Computed values

formula & symmetry & case & method & remark & result \\
\hline
tetragonal hafnium molybdenum carbide HfMoC2 & #123 & - & DFT (PBEsol) & - & near-Fermi-level density of states (DOS, window half-width ≈ 0.2 eV) 0.398 states/eV per atom; Fermi velocity averaged over the Fermi surface 6.699 10⁵ m/s \\
cubic C3 Ge1 Ta4 & #215 & - & vdW-DF & - & near-Fermi-level density of states (DOS, window half-width ≈ 0.2 eV) 0.367 states/eV per atom \\
tetragonal Pt-Cu compound PtCu & #123 & at 12 GPa & DFT (PBEsol) & - & near-Fermi-level density of states (DOS, window half-width ≈ 0.2 eV) 0.872 states/eV per atom; Fermi velocity averaged over the Fermi surface 4.073 10⁵ m/s \\
CaIrO3 & Cmcm & -1% biaxial strain in the (001) plane & RPBE & - & near-Fermi-level density of states (DOS, window half-width ≈ 0.2 eV) 0.596 states/eV per atom; near-E_F spin polarization -8.36 %; maximum spin magnetic moment on a single atom 0.301 Bohr magnetons \\
trigonal Ge2 Si5 Sn1 & #156 & -0.8% biaxial strain in the (0001) plane & revTPSS & - & near-Fermi-level density of states (DOS, window half-width ≈ 0.2 eV) 0.139 states/eV per atom; total energy per atom referenced to zero strain 3.797 meV atom⁻¹; direction-averaged in-plane stress σ_ip (positive for tension) -1.460 GPa \\
orthorhombic vanadium niobium selenide VNbSe4 & #65 & +1% biaxial strain in the (001) plane & DFT (PBE) & - & near-Fermi-level density of states (DOS, window half-width ≈ 0.2 eV) 0.727 states/eV per atom; near-E_F spin polarization 17.24 %; maximum spin magnetic moment on a single atom 0.642 Bohr magnetons \\
AlMoN2 & P-3m1 & - & DFT (PBEsol) & - & near-Fermi-level density of states (DOS, window half-width ≈ 0.2 eV) 0.278 states/eV per atom; Fermi velocity averaged over the Fermi surface 6.556 10⁵ m/s \\
cubic Fe1 O6 Pb2 Te1 & #225 & - & r2SCAN+rVV10 & doubtful & near-Fermi-level density of states (DOS, window half-width ≈ 0.2 eV) 0.062 states/eV per atom; near-E_F spin polarization -51.39 % \\
tetragonal strontium tin niobium oxide Sr2SnNbO6 & #123 & - & RPBE & - & near-Fermi-level density of states (DOS, window half-width ≈ 0.2 eV) 0.410 states/eV per atom \\
CrB-type CaSi & #63 & -3% uniaxial strain along [010], other dimensions held & AM05 & - & near-Fermi-level density of states (DOS, window half-width ≈ 0.2 eV) 0.430 states/eV per atom; Fermi velocity averaged over the Fermi surface 3.500 10⁵ m/s \\
monoclinic Al1 Br2 P2 Sb1 & #10 & at 1 GPa & LAK & - & near-Fermi-level density of states (DOS, window half-width ≈ 0.2 eV) 0.196 states/eV per atom \\
AlB2 & P6/mmm & +2.25% biaxial strain in the (10-10) plane & DFT (PBEsol) & doubtful & near-Fermi-level density of states (DOS, window half-width ≈ 0.2 eV) 0.130 states/eV per atom \\
B2 TiCo & - & -2.25% uniaxial strain along [111], other dimensions held & DFT (PBE) & - & near-Fermi-level density of states (DOS, window half-width ≈ 0.2 eV) 1.038 states/eV per atom; Fermi velocity averaged over the Fermi surface 3.296 10⁵ m/s; near-E_F spin polarization 20.32 %; maximum spin magnetic moment on a single atom 0.844 Bohr magnetons \\
monoclinic nickel tin antimonide Ni3Sn2Sb2 & #12 & on the lattice of Ni3Sn2Bi2 & LAK & - & near-Fermi-level density of states (DOS, window half-width ≈ 0.2 eV) 0.427 states/eV per atom \\
Hf2CN & P4/mmm & - & optB88-vdW & - & near-Fermi-level density of states (DOS, window half-width ≈ 0.2 eV) 0.224 states/eV per atom; Fermi velocity averaged over the Fermi surface 8.862 10⁵ m/s \\
hexagonal tungsten ruthenium oxide WRuO4 & #187 & - & DFT (PBE) & - & near-Fermi-level density of states (DOS, window half-width ≈ 0.2 eV) 0.609 states/eV per atom; near-E_F spin polarization 30.81 %; maximum spin magnetic moment on a single atom 0.595 Bohr magnetons \\
monoclinic Ta-W compound Ta2W3 & #12 & - & DFT (PBE) & - & near-Fermi-level density of states (DOS, window half-width ≈ 0.2 eV) 0.511 states/eV per atom \\
orthorhombic Sn & #65 & - & WC & - & near-Fermi-level density of states (DOS, window half-width ≈ 0.2 eV) 0.547 states/eV per atom; Fermi velocity averaged over the Fermi surface 13.59 10⁵ m/s \\
antiperovskite Fe3AlC & - & - & DFT (PBEsol) & - & near-Fermi-level density of states (DOS, window half-width ≈ 0.2 eV) 1.016 states/eV per atom; near-E_F spin polarization -47.43 %; Voigt–Reuss–Hill shear modulus 109.9 GPa; polycrystalline Young's modulus (Hill) 271.3 GPa; c11 437.4 GPa; c12 37.06 GPa \\
W2C & P-31m & -2.25% biaxial strain in the (0001) plane, other dimensions held & optB86b-vdW & - & near-Fermi-level density of states (DOS, window half-width ≈ 0.2 eV) 0.569 states/eV per atom; total energy per atom referenced to zero strain 33.42 meV atom⁻¹; direction-averaged in-plane stress σ_ip (positive for tension) -19.74 GPa \\
ScNbN2Br2 & P-6m2 & on the lattice of ScNbN2I2 & DFT (PBEsol) & - & near-Fermi-level density of states (DOS, window half-width ≈ 0.2 eV) 0.781 states/eV per atom \\
cubic B1 In1 Li3 & #221 & on the lattice of Sc3BIn & WC & - & near-Fermi-level density of states (DOS, window half-width ≈ 0.2 eV) 0.715 states/eV per atom \\
cubic indium telluride InTe & #221 & - & PW91 & - & near-Fermi-level density of states (DOS, window half-width ≈ 0.2 eV) 0.670 states/eV per atom; Fermi velocity averaged over the Fermi surface 7.116 10⁵ m/s \\
hexagonal Ge1 Ni4 Si1 & #187 & at 7.5 GPa & DFT (PBEsol) & - & near-Fermi-level density of states (DOS, window half-width ≈ 0.2 eV) 0.555 states/eV per atom \\